Calculations on a Zn atom (bonded to 5 O; to 4 O without the defect; 3.87 Å from the defect) at an O vacancy holding two H (charge 0; as two H on metals; the missing O was bonded to 2 Ga and 1 Zn; nearest metals Ga at 1.8 Å, Zn at 2.0 Å, Zn at 3.0 Å, Zn at 3.1 Å and Ga at 3.2 Å) in amorphous Ga-Zn oxide (Ga:Zn = 1:1) with DFT-r2SCAN (remark: such values missed their lab check; a learned potential made the glass; includes a lasting rearrangement of the glass) yield a ⁶⁷Zn NMR quadrupolar coupling parameter C_Q of 28.9 MHz and an asymmetry parameter of the nuclear quadrupole interaction of 0.20.